Q: What does MS-PBEl give for Ba2ZnIn3 (Cm)?
A: The DOS within ~0.2 eV of E_F is 0.486 states/eV per atom.

Task: estimate the r²SCAN result for TaPt2Cu (I4/mmm).
Answer: DOS within ~0.2 eV of E_F 0.342 states/eV per atom, average Fermi velocity 3.240 10⁵ m/s, ħω_p (directional average) 2.735 eV, free-carrier plasma energy in the ab plane 2.577 eV, ħω_p,c 3.026 eV and directionally averaged resistivity–mean free path product 28.71 10⁻¹⁶ Ω m²

Task: estimate the HISS+SOC result for Ba2RhPd (R3m).
Answer: DOS within ~0.2 eV of E_F 0.512 states/eV per atom and average Fermi velocity 3.561 10⁵ m/s

Task: estimate the WC result for SrTiPt (P4/nmm).
Answer: DOS within ~0.2 eV of E_F 1.008 states/eV per atom

Q: What does GGA-PBEsol give for La4Sc4SeS (C2/m)?
A: The DOS within ~0.2 eV of E_F is 1.761 states/eV per atom, the polycrystalline shear modulus in the Voigt-Reuss-Hill approximation is 11.34 GPa, the VRH Young's modulus is 31.58 GPa, the Poisson's ratio (Hill) is 0.392, the longitudinal sound velocity v_l (polycrystalline) is 3.458 km/s and the transverse sound velocity v_t of the polycrystalline aggregate is 1.458 km/s.

Task: estimate the GGA-PBEsol result for Heusler TaNi2Al (on the lattice of TaNi2Ga).
Answer: DOS within ~0.2 eV of E_F 0.574 states/eV per atom, average Fermi velocity 3.524 10⁵ m/s and maximum site-projected spin moment 0.000 Bohr magnetons

Task: estimate the DFT-LDA result for MnCoGa (I4mm).
Answer: DOS within ~0.2 eV of E_F 1.154 states/eV per atom, average Fermi velocity 1.935 10⁵ m/s, spin polarization near the Fermi level -36.11 % and maximum site-projected spin moment 2.472 Bohr magnetons

Task: estimate the HSE result for Y2RuSi (P4/mmm).
Answer: DOS within ~0.2 eV of E_F 0.336 states/eV per atom, average Fermi velocity 6.521 10⁵ m/s, polycrystalline shear modulus in the Voigt-Reuss-Hill approximation 46.54 GPa, VRH Young's modulus 120.6 GPa, elastic tensor component C11 161.2 GPa and elastic tensor component C12 78.92 GPa

Task: estimate the r²SCAN+SOC result for Sr2BaAl (P4mm) (on the lattice of Sr2CaAl).
Answer: DOS within ~0.2 eV of E_F 0.796 states/eV per atom

Task: estimate the HISS result for IrNiSn4 (P4/mmm) (on the lattice of CoNiSn4).
Answer: DOS within ~0.2 eV of E_F 0.200 states/eV per atom

Q: What does vdW-DF-cx give for Mo4GeC2Sb (P-6m2)?
A: The DOS within ~0.2 eV of E_F is 0.571 states/eV per atom.

Q: What does HSE give for Ca2Al3 (Fdd2)?
A: The DOS within ~0.2 eV of E_F is 0.370 states/eV per atom.

Q: What does rMS-RPBEl give for AuCd (Pnma) (on the lattice of AuGa)?
A: The DOS within ~0.2 eV of E_F is 0.281 states/eV per atom.

Q: What does SCAN give for LaYAuPd (F-43m)?
A: The DOS within ~0.2 eV of E_F is 0.660 states/eV per atom and the average Fermi velocity is 5.447 10⁵ m/s.

Q: What does MS-B86bl give for CaAuInGa (C2/m)?
A: The DOS within ~0.2 eV of E_F is 0.300 states/eV per atom.

Task: estimate the HSE03 result for ordered Ge0.5Si3.5C (R3m) (-3% biaxial strain in the (0001) plane).
Answer: DOS within ~0.2 eV of E_F 0.104 states/eV per atom, E_strain 20.37 meV atom⁻¹ and direction-averaged in-plane stress σ_ip (positive for tension) -6.234 GPa

Task: estimate the GGA-PBEsol result for Ta4NbVC3 (P3m1) (remark: doubtful: the k-mesh, or the interpolation on it, may be too coarse).
Answer: DOS within ~0.2 eV of E_F 0.305 states/eV per atom

Q: What does LAK give for TiMo3 (Cmcm)?
A: The DOS within ~0.2 eV of E_F is 0.748 states/eV per atom.

Task: estimate the WC result for ordered Ba0.5Sr1.5Zn (P4mm).
Answer: DOS within ~0.2 eV of E_F 0.846 states/eV per atom

Q: What does r²SCAN give for CuAu2AgIn (P3m1)?
A: The DOS within ~0.2 eV of E_F is 0.276 states/eV per atom.

Q: What does WC give for Ti3MnFe2 (P4/mmm) (at 2 GPa)?
A: The DOS within ~0.2 eV of E_F is 0.565 states/eV per atom, the spin polarization near the Fermi level is -38.04 % and the maximum site-projected spin moment is 0.584 Bohr magnetons.

Q: What does SOGGA give for NbWSSe3 (P3m1)?
A: The DOS within ~0.2 eV of E_F is 0.508 states/eV per atom.

Q: What does r²SCAN-L give for TiCu2Al (Fm-3m) (+1% biaxial strain in the (110) plane)?
A: The DOS within ~0.2 eV of E_F is 0.432 states/eV per atom, the average Fermi velocity is 4.882 10⁵ m/s, the E_strain is 2.114 meV atom⁻¹ and the direction-averaged in-plane stress σ_ip (positive for tension) is 2.687 GPa.

Task: estimate the HISS result for CuZrSe2 (P-3m1) (on the lattice of LiZrSe2).
Answer: DOS within ~0.2 eV of E_F 0.323 states/eV per atom and average Fermi velocity 6.402 10⁵ m/s